HSE06@PBE run on HfO2 (P21212, No. 18), (010) face, 10.3 Å film finished: ionization energy = 5.45 eV
optB88-vdW run on ordered HfSe1.5Te0.5 (P3m1, No. 156), Cl_Se defect (site 1 of 3), 1 in 12 finished: N(E) within ~0.4 eV of EF = 0.475 states/eV per atom